Calculated properties

## WCl₆/Al(CH₃)₃ thermal ALD process for W on W(110), doses: 10 Pa for 2 s then 100 Pa for 10 s, with 5 s purges
a mean-field microkinetic model on r²SCAN+rVV10//rev-vdW-DF2 (worse than guessing on published processes) results
remark: this model missed its lab check; saturation is unsure, as dense layers rebuild the surface; no growth of W, with solid C favoured; that may be false, as this functional puts deposition too far uphill
net W growth per cycle (100 °C): 0.00 atoms/nm²
net W growth per cycle (200 °C): 0.00 atoms/nm²
net W growth per cycle (300 °C): 0.00 atoms/nm²
net W growth per cycle (400 °C): 0.00 atoms/nm²